DFT results

Crystal, Functional, Remark, Result
1L-MoS₂/1L-PtO₂, r2SCAN+rVV10 with HSE06 band edges, this method failed a lab check: barrier for holes, valence band lineup (PtO₂ measured from MoS₂) -1.92 eV
1L-TeO₂/1L-BiOBr, r2SCAN+rVV10 with HSE06 band edges, this method failed a lab check: barrier for holes, valence band lineup (BiOBr measured from TeO₂) -1.33 eV
ZrS2 on Mo0.25W0.75S2, r2SCAN+rVV10 with HSE06 band edges, this method failed a lab check: barrier for holes, valence band lineup (Mo₀.₂₅W₀.₇₅S₂ measured from ZrS₂) 0.990 eV
1L-InOCl/1L-BiClTe, r2SCAN+rVV10 with HSE06 band edges, this method failed a lab check: barrier for holes, valence band lineup (BiClTe measured from InOCl) 2.73 eV
1L-PtSeTe/1L-BiOBr, r2SCAN+rVV10 with HSE06 band edges, "unreliable, as it has next to no gap; this method failed a lab check: barrier for holes", valence band lineup (BiOBr measured from PtSeTe) -3.07 eV
1L-SnSe₂/1L-PdS₂, r2SCAN+rVV10 with HSE06 band edges, this method failed a lab check: barrier for holes, valence band lineup (PdS₂ measured from SnSe₂) 0.268 eV
SiH on MgAl2S4, r2SCAN+rVV10 with HSE06 band edges, this method failed a lab check: barrier for holes, valence band lineup (MgAl₂S₄ measured from SiH) -0.379 eV
SrFI on MoS2, r2SCAN+rVV10 with HSE06 band edges, this method failed a lab check: barrier for holes, valence band lineup (MoS₂ measured from SrFI) 0.957 eV
1L-GaS/1L-BiOBr, r2SCAN+rVV10 with HSE06 band edges, this method failed a lab check: barrier for holes, valence band lineup (BiOBr measured from GaS) -1.11 eV
phosphorene on MoS2, r2SCAN+rVV10 with HSE06 band edges, this method failed a lab check: barrier for holes, valence band lineup (MoS₂ measured from phosphorene) -0.821 eV
1L-CH/1L-WTe₂, r2SCAN+rVV10 with HSE06 band edges, this method failed a lab check: barrier for holes, valence band lineup (WTe₂ measured from CH) 0.694 eV
1L-WSSe/1L-GeSe, r2SCAN+rVV10 with HSE06 band edges, this method failed a lab check: barrier for holes, valence band lineup (GeSe measured from WSSe) 0.247 eV